Simulation summary

O6 Si2 Ti1 (No. 21), +2% strain along the [100] axis, no transverse cell relaxation by GGA-PBEsol -> longitudinal stress in uniaxial tension (+) or compression (−) 3.342 GPa